Calculated properties

1. SrCaAg₂Zn₂ (#164): r2SCAN meta-GGA calculated electronic band gap 0.00 eV
2. TiCo₄Ga₃ (#139): r2SCAN meta-GGA calculated electronic band gap 0.00 eV
3. Cu₂TiS₃ (#36): HSE06 hybrid DFT calculated electronic band gap 0.94 eV
4. Ca₃SnBr₈ (#166): HSE06 hybrid DFT calculated electronic band gap 3.84 eV